Calculated properties

| Formula | Space group | Method | Mean distance from the Sr site to its 6 nearest neighbours [Å] |
|---|---|---|---|
| SrGe₂Br₆ | #12 | r2SCAN+rVV10 | 3.021 |